First-principles data

## rhombohedral Ag₂SrCdCl₆ (R3, rhombohedral)
PBEsol results
remark: doubtful
hole mass (harmonic mean over directions): 1.562 m_e